First-principles data

We ran r²SCAN molecular dynamics on one impact of a neutral 25 eV Ar atom on fluorinated monoclinic HfO2(-111), with 18.3 F per nm², after adding 3.1 HF per nm² (perpendicular incidence, path 1.60 Å from one F lying 2.5 Å below the top and 0.76 Å from a second F lying 3.6 Å below the top, slab temperature 0 K) (remark: the total energy wasn't well conserved; one trajectory, not a mean) and found that its maximum recoil energy of any O target atom is 3.03 eV, its maximum recoil energy of any Hf target atom is 1.09 eV, its maximum recoil energy of any F target atom is 13.66 eV and its maximum recoil energy of any H target atom is 0.38 eV.
When an I atom (bonded to In of the surface) of reacted SiH2I2 (split into H2ISi (on In and P) and I (on In)) on clean InP(110) slab (surface coverage 0.68 nm⁻²) is calculated with HSE06 ΔSCF on r²SCAN+rVV10 geometries (remark: its lab check passed, but had no case like this; other products may be lower), the I 3d5/2 binding energy (referenced to the vacuum level of the adsorbate-free surface, calibrated to one measured line) is 623.76 eV.
When the (v(C) + v(C)) complex in diamond (carbon) (charge -1, spin 1/2, about Cs symmetry, nucleus: C with 3 C at 1.50 Å, with the most spin, mean of 2 alike) is calculated with DD-PBE0 on HSE06 geometries (remark: may be spin-contaminated), the A_iso(¹³C) is 260 MHz, the axial component b of the carbon-13 hyperfine tensor (A∥ = a + 2b) is 51.9 MHz and the spin-up minus spin-down electron count in the atom's Voronoi cell is 0.494 electrons.
We ran DFT-r2SCAN on cleavage along a (01-12) plane decorated with H interstitials in rhombohedral aluminum(III) oxide [R-3c] (corundum-type structure, 4.1 H per nm² or 1 per primitive cell of the plane, neutral cell, cut between atomic planes 1.35 Å apart, with O outermost on both sides, with H on the relaxed surface after cleaving) (remark: may depend on the slab's thickness; may be a surface state) and found that its E_vac − E_HOMO for the surface with H is 3.91 eV.
We ran DFT (LDA) on P42/nmc-phase Hf0.5Zr0.5O2 whose cation sites are 6.25% Al and whose anion sites are 3.12% Cl (cell and ions relaxed to zero stress, single Hf15Zr15Al2O62Cl2 SQS cell) (remark: the same calculation in r2SCAN+rVV10 missed its lab check; the cell is held, and may deform if free) and found that its tr(ε^S)/3 (static, relative) is 60.8, its lowest principal static dielectric constant at constant strain is 19.8, its intermediate principal static dielectric constant at constant strain is 57.7 and its largest principal static relative permittivity ε^S is 104.9.
When Rh diffusing by the vacancy mechanism in hexagonal tantalum disilicide [P6222] (substitutional on the Si site, paired with V_Si) is calculated with DFT-r2SCAN (remark: not checked against measurements), the solute–vacancy binding enthalpy at 0 K (positive when the pair is bound) is 0.43 eV.
We ran RPBE//rev-vdW-DF2 on SiCl3/IrSi(011) (b < a < c setting, Si-terminated) with 10.2 P/nm² preadsorbed (1.57 nm² of surface per periodic cell) (remark: the same calculation in rev-vdW-DF2 missed its lab check on clean surfaces; the surface itself rearranges; an adsorbed state may be short-lived) and found that its energy of formation from HCl(g), SiH4(g) and H2(g) is -1.89 eV and its adsorption energy relative to that on the clean surface (positive = destabilized) is 0.79 eV.
We ran DFT-HSE06 on a (V_O + 2H) defect near the interface of Al2O3 with the GaN(0001) substrate (2.7 Å deep in a-Al2O3 on Ga-face GaN (0001), interface 1) (remark: one site in one model; a nearby site is lower; a lower state of another sort isn't counted; not checked against measurements) and found that its −ΔE for the capture of 2 free H atoms, with q = 0 before and after capture is 5.50 eV.
When the (H(i) + N(O)) complex in β-gallium sesquioxide (O site, CN = 3 (Ga), d_avg = 1.87 Å, M = 0 μB (q = +2), 1 μB (q = +1), metastable at q = +1) is calculated with DFT-r2SCAN (remark: one charge is never the lowest (negative U); the pair isn't bound at some charges; this method missed its lab check), the (2+/+) double donor level above the valence band is 0.32 eV and the (2+/+) double donor level below the conduction band is 2.71 eV.
When an ordered monolayer of the thiol C18H38S (R-SH → RS* + H*, R = octadecyl, H* on a surface anion) on bare tetragonal SrTiO3(001), TiO2-ended (4.95 molecules per nm², 3 per cell) is calculated with r²SCAN+rVV10 on rev-vdW-DF2 geometries (remark: this kind of calculation missed its lab check; such changes were mostly too negative; protons moved, so the layer isn't quite the equation's product), the coating-induced work function change Δφ from the vacuum level shift under flat-band conditions is -0.15 eV.
We ran transition-state theory on r²SCAN+rVV10 on the reaction SiCl2(g) + CH3* → CH2(SiHCl2)* (insertion in a surface bond) at a surface Si atom on otherwise H-covered 4H-SiC(11-20) (a neighbouring C bears H, 1.07 nm² cell) (remark: not checked against measurements; a higher saddle may lie on the way) and found that its log10 of the barrier-crossing rate in s⁻¹ per vacant site from the gas phase at 1100 °C and 1 Torr is -3.2, its log10 of the barrier-crossing rate in s⁻¹ per vacant site from the gas phase at 1350 °C and 1 Torr is -2.3, its log10 of the barrier-crossing rate in s⁻¹ per vacant site from the gas phase at 1600 °C and 1 Torr is -1.7, its log10 of the rate constant (s⁻¹) for reaction from the adsorbed state at 1100 °C is 5.5, its log10 of the rate constant (s⁻¹) for reaction from the adsorbed state at 1350 °C is 6.6 and its log10 of the rate constant (s⁻¹) for reaction from the adsorbed state at 1600 °C is 7.4.
When the point defect Sb(Y) in cubic yttrium sesquioxide (Y site, CN = 6 (O), d_avg = 2.28 Å, M = 0 μB (q = 0), 1 μB (q = -1), metastable at q = -1) is calculated with HISS (remark: one charge is never the lowest (negative U); the host also self-traps holes; such values missed their lab check), the vertical photoluminescence energy for hole capture at charge -1 is 3.48 eV.